DFT results

W3CoSi8 [Immm] | PBEsol | formation energy per atom -0.3 eV/atom
YGaAlN₃ [P1, triclinic] | revPBE (remark: doubtful: it includes the strain energy of another functional's geometry) | formation energy per atom -0.9 eV/atom
In2AuBi [F-43m] | PET-OMat-S (machine-learned potential) | formation energy per atom 0.0 eV/atom
AgCo [R-3m, rhombohedral] | PBE | formation energy per atom 0.4 eV/atom
HfW₃C₂ [P6₃/mmc, hexagonal] | PBE (remark: doubtful: it includes the strain energy of another functional's geometry) | formation energy per atom 0.1 eV/atom
SrMg₂Al [P4/mmm, tetragonal] | PBEsol | formation energy per atom 0.0 eV/atom
MoReS₄ [P-6m2, hexagonal] | r2SCAN (remark: doubtful: it includes the strain energy of another functional's geometry) | formation energy per atom -0.7 eV/atom
HfZr₄AlN₆ [Pm, monoclinic] | PBEsol | formation energy per atom -1.8 eV/atom